Calculations on Pt2AuSn6 in P-31m, No. 162 with SevenNet-l3i5 (machine-learned potential) (remark: without LO-TO splitting) yield a highest optical phonon frequency at Γ of 157 cm-1.
Calculations on CaLa3Pt2 in Pmc2_1, No. 26 with GGA-PBEsol (remark: without LO-TO splitting) yield a highest optical phonon frequency at Γ of 180 cm-1.
With GGA-PBEsol, we obtain for Sn2BiSbTe5 in Cm (remark: without LO-TO splitting) a highest optical phonon frequency at Γ of 126 cm-1.
With GGA-PBEsol, we obtain for La3PSe2 in Immm, No. 71 (remark: without LO-TO splitting) a highest optical phonon frequency at Γ of 261 cm-1.